Simulation summary

K6MgO4 (P63mc) / DFT-HSE06 / calculated least direct gap: 3.22 eV